Simulation summary

Hf₃SnO₈ (Cmmm)
functional: r²SCAN
formation energy: -3.28 eV/atom

AuYSe₂ (P3m1)
functional: SevenNet-0 (machine-learned potential)
remark: doubtful: it relaxed to a cell whose proportions differ from the given one's by over 8%
formation energy: -1.09 eV/atom

silver(I) tetrafluoroborate (Cmcm)
functional: GGA-PBE
formation energy: -2.29 eV/atom

Lu₂Rh₂NiGe₅ (Ibam)
functional: GGA-PBE
formation energy: -0.66 eV/atom